r2SCAN+rVV10 gives monoclinic Ni$_3$CdGe$_4$O$_8$ (space group Pm) (remark: not the ground state) a net magnetic moment μ of 0.4 μ_B/atom.